HSE06 run on O-deficient, Ho-doped monoclinic HfO2 (P21/c), 12.5% of cation sites holding Ho and 3.12% of O sites empty for charge neutrality, zero external stress, random alloy modelled by one Hf28Ho4O62 SQS (remark: not checked against measurements) finished: mean electronic dielectric constant = 4.16
LDA run on tetragonal (P42/nmc) HfO2 co-doped with 3.12 at.% Sr and 3.12 at.% Mo (cation basis), zero external stress, random alloy modelled by one Hf30SrMoO64 SQS (remark: not checked against measurements; the cell is held, and may deform if free) finished: mean electronic dielectric constant = 5.26
PBEsol run on polar Pca2₁ phase of ZrO2 with 12.5 cat.% Sc and compensating vacancies on 3.12% of O sites, (001) thin film under -2% biaxial strain, one quasirandom Zr28Sc4O62 supercell (remark: not checked against measurements; the polar phase is strongly distorted) finished: mean electronic dielectric constant = 5.41
HSE06 run on tetragonal (P42/nmc) HfO2 with Y on 6.25% of the cation sites and compensating vacancies on 1.56% of the O sites, with the dopants filling adjacent cation planes in turn, normal to the polar phase's b axis, stress-free, Hf30Y2O63 cell (remark: not checked against measurements; the tetragonal cell is distorted, and is tetragonal only on average; the cell is held, and may deform if free) finished: mean electronic dielectric constant = 4.39
HSE06 run on monoclinic (P21/c) HfO2 with La on 12.5% of the cation sites and compensating vacancies on 3.12% of the O sites, with the dopants filling adjacent cation planes in turn, normal to the polar phase's a axis, stress-free, Hf28La4O62 cell (remark: not checked against measurements) finished: mean electronic dielectric constant = 4.22
LDA run on O-deficient, Gd-doped monoclinic Hf0.75Zr0.25O2 (P21/c), 6.25% of cation sites holding Gd and 1.56% of O sites empty for charge neutrality, zero external stress, random alloy modelled by one Hf23Zr7Gd2O63 SQS (remark: not checked against measurements) finished: mean electronic dielectric constant = 4.98
LDA run on polar orthorhombic Pca21 phase of HfO2 codoped with nitrogen on 1.56% and hydrogen on 1.56% of the anion sites, fully relaxed Hf32O62NH supercell (remark: not checked against measurements) finished: mean electronic dielectric constant = 5.23
PBEsol run on tetragonal Hf0.5Zr0.5O2 (P42/nmc) with cation sites 3.12% occupied by Sr and O sites 1.56% vacant for compensation and 3.12% vacant uncompensated, zero external stress, random alloy modelled by one Zr16Hf15SrO61 SQS (remark: not checked against measurements; the tetragonal cell is distorted, and is tetragonal only on average) finished: mean electronic dielectric constant = 5.86
PBEsol run on tetragonal (P42/nmc) HfO2 with Tb on 6.25% of the cation sites and compensating vacancies on 1.56% of the O sites, stress-free, one quasi-random Hf30Tb2O63 cell (remark: not checked against measurements) finished: mean electronic dielectric constant = 5.14
r2SCAN run on tetragonal (P42/nmc) HfO2 with Mg on 6.25% of the cation sites and Mo on 6.25% of the cation sites, stress-free, one quasi-random Hf28Mg2Mo2O64 cell (remark: not checked against measurements; the tetragonal cell is distorted, and is tetragonal only on average) finished: mean electronic dielectric constant = 4.80
r2SCAN run on polar orthorhombic (Pca21) HfO2 with La on 12.5% of the cation sites and F on 6.25% of the anion sites, stress-free, one quasi-random Hf28La4O60F4 cell (remark: not checked against measurements) finished: mean electronic dielectric constant = 4.55
LDA run on monoclinic (P21/c) HfO2 with Ba on 3.12% of the cation sites and W on 3.12% of the cation sites, stress-free, one quasi-random Hf30BaWO64 cell (remark: not checked against measurements) finished: mean electronic dielectric constant = 5.12
HSE06 run on tetragonal (P42/nmc) Hf0.5Zr0.5O2 co-doped with 3.12 at.% Ba and 6.25 at.% Ta (cation basis), zero external stress, random alloy modelled by one Zr15Hf14Ta2BaO64 SQS (remark: not checked against measurements; the tetragonal cell is distorted, and is tetragonal only on average) finished: mean electronic dielectric constant = 4.53
LDA run on N-doped tetragonal (P42/nmc) Hf0.5Zr0.5O2 with N on 3.12% of anion sites and charge-compensating O vacancies on 1.56% of O sites, coherent with the (111) plane of the polar phase at 0% biaxial strain, in its own most stable orientation, one SQS supercell (Hf16Zr16O61N2) (remark: not checked against measurements) finished: mean electronic dielectric constant = 5.51
HSE06 run on aluminum- and scandium-doped Pca2_1 HfO2 with the two dopants on 3.12% and 3.12% of the cation sites respectively and 1.56% of the O sites vacant for charge compensation, zero external stress, random alloy modelled by one Hf30AlScO63 SQS (remark: not checked against measurements) finished: mean electronic dielectric constant = 4.35
HSE06 run on monoclinic (P21/c) Hf0.5Zr0.5O2 with Al on 3.12% of the cation sites and P on 3.12% of the cation sites, stress-free, one quasi-random Hf15Zr15AlPO64 cell (remark: not checked against measurements) finished: mean electronic dielectric constant = 4.29
r2SCAN run on polar orthorhombic (Pca21) HfO2 with La on 6.25% of the cation sites and compensating vacancies on 1.56% of the O sites, with the dopants filling adjacent cation planes in turn, normal to the polar phase's b axis, fully relaxed Hf30La2O63 supercell (remark: not checked against measurements) finished: mean electronic dielectric constant = 4.68
PBEsol run on polar Pca2₁ phase of HfO2 with 6.25 cat.% Li and compensating vacancies on 4.69% of O sites, zero external stress, random alloy modelled by one Hf30Li2O61 SQS (remark: not checked against measurements) finished: mean electronic dielectric constant = 4.92
r²SCAN+rVV10 run on polar Pca2₁ phase of HfO2 with 18.8 cat.% Ho and compensating vacancies on 4.69% of O sites, zero external stress, random alloy modelled by one Hf26Ho6O61 SQS (remark: not checked against measurements; the polar phase is strongly distorted) finished: mean electronic dielectric constant = 4.57
PBEsol run on P42/nmc-phase HfO2 whose cation sites are 18.8% Pr and whose O sites are 4.69% vacant, the vacancies compensating the dopant, zero external stress, random alloy modelled by one Hf26Pr6O61 SQS (remark: not checked against measurements; the tetragonal cell is distorted, and is tetragonal only on average; nearer to cubic than to tetragonal) finished: mean electronic dielectric constant = 5.03
HSE06 run on tetragonal (P42/nmc) Hf0.5Zr0.5O2 co-doped with 3.12 at.% Y and 3.12 at.% P (cation basis), zero external stress, random alloy modelled by one Hf15Zr15YPO64 SQS (remark: not checked against measurements) finished: mean electronic dielectric constant = 4.51
r2SCAN run on P42/nmc-phase HfO2 whose cation sites are 6.25% Mg and whose O sites are 3.12% vacant, the vacancies compensating the dopant, coherent with the (001) plane of the polar phase at -2% biaxial strain, in its own most stable orientation, one SQS supercell (Hf30Mg2O62) (remark: not checked against measurements; the tetragonal cell is distorted, and is tetragonal only on average) finished: mean electronic dielectric constant = 4.60
PBEsol run on polar orthorhombic Pca21 phase of Hf0.5Zr0.5O2 codoped with nitrogen on 3.12% and fluorine on 3.12% of the anion sites, zero external stress, random alloy modelled by one Hf16Zr16O60N2F2 SQS (remark: not checked against measurements) finished: mean electronic dielectric constant = 5.36
r²SCAN+rVV10 run on P42/nmc-phase ZrO2 whose cation sites are 6.25% Na and whose O sites are 4.69% vacant, the vacancies compensating the dopant, zero external stress, random alloy modelled by one Zr30Na2O61 SQS (remark: not checked against measurements) finished: mean electronic dielectric constant = 4.91
HSE06 run on P42/nmc-phase Hf0.75Zr0.25O2 whose cation sites are 6.25% Mg and whose O sites are 3.12% vacant, the vacancies compensating the dopant, zero external stress, random alloy modelled by one Hf23Zr7Mg2O62 SQS (remark: not checked against measurements; the tetragonal cell is distorted, and is tetragonal only on average) finished: mean electronic dielectric constant = 4.37
PBEsol run on O-deficient, Ho-doped monoclinic ZrO2 (P21/c), 12.5% of cation sites holding Ho and 3.12% of O sites empty for charge neutrality, zero external stress, random alloy modelled by one Zr28Ho4O62 SQS (remark: not checked against measurements) finished: mean electronic dielectric constant = 5.12
HSE06 run on polar orthorhombic ZrO2 (space group Pca2_1) with 3.12% of the cations replaced by Si and 3.12% by Sn, zero external stress, random alloy modelled by one Zr30SiSnO64 SQS (remark: not checked against measurements) finished: mean electronic dielectric constant = 4.61
PBEsol run on tetragonal (P42/nmc) Hf0.5Zr0.5O2 with Tm on 12.5% of the cation sites and compensating vacancies on 3.12% of the O sites, stress-free, one quasi-random Hf14Zr14Tm4O62 cell (remark: not checked against measurements; the tetragonal cell is distorted, and is tetragonal only on average) finished: mean electronic dielectric constant = 5.24
r²SCAN+rVV10 run on tetragonal (P42/nmc) HfO2 with Mg on 6.25% of the cation sites and Nb on 12.5% of the cation sites, stress-free, one quasi-random Hf26Nb4Mg2O64 cell (remark: not checked against measurements; the tetragonal cell is distorted, and is tetragonal only on average; the cell is held, and may deform if free) finished: mean electronic dielectric constant = 4.88
r²SCAN+rVV10 run on polar orthorhombic (Pca21) Hf0.5Zr0.5O2 with Si on 3.12% of the cation sites and Ce on 3.12% of the cation sites, stress-free, one quasi-random Hf15Zr15SiCeO64 cell (remark: not checked against measurements) finished: mean electronic dielectric constant = 4.94
PBEsol run on polar orthorhombic ZrO2 (space group Pca2_1) with 6.25% of the cations replaced by Zn and 6.25% by W, zero external stress, random alloy modelled by one Zr28Zn2W2O64 SQS (remark: not checked against measurements) finished: mean electronic dielectric constant = 5.65
PBEsol run on P42/nmc-phase ZrO2 whose cation sites are 6.25% Nd and whose O sites are 1.56% vacant, the vacancies compensating the dopant, coherent with the (001) plane of the polar phase at 0% biaxial strain, in its own most stable orientation, one SQS supercell (Zr30Nd2O63) (remark: not checked against measurements) finished: mean electronic dielectric constant = 5.46